With r2SCAN, we obtain for substitutional strontium on the lanthanum site in orthorhombic GaPt3La2Si4 (C222) (1 in 6) a density of states N(E) averaged over approximately EF ± 0.4 eV of 0.321 states/eV per atom.